Computed values

B3P2N (P3m1) / HSEsol / theoretical VBM–CBM gap: 1.2 eV
RbK2YI6 (R-3) / DFT-HSE06 / density: 3.320 g/cm³ / average distance from each atom to its closest neighbor: 3.206 Å / a: 9.020 Å / lattice parameter c: 21.60 Å / average distance d_avg from Rb to the 6 nearest atoms: 3.685 Å / average distance d_avg from K to the 6 nearest atoms: 3.608 Å